{"formula": "4H-SiC", "sg": "P63mc", "case": "As–B complex (As_Si–B_C), 4H polytype, charge +1, spin 1/2, on the quasi-cubic site of C and the quasi-cubic site of Si, about C1 symmetry, nucleus: Si with 3 C at 1.87 to 1.90 Å and 1 B at 2.00 Å, 2.0 Å from the atom with the most spin", "xc": "PBEsol on HSE06 geometries", "remark": "probably depends on the cell's size; the isotropic part lacks core polarization", "²⁹Si isotropic hf coupling (Axx + Ayy + Azz)/3 [MHz]": -7.51, "²⁹Si anisotropic HFCC A_aniso (A∥ = A_iso + 2A_aniso) [MHz]": -9.78}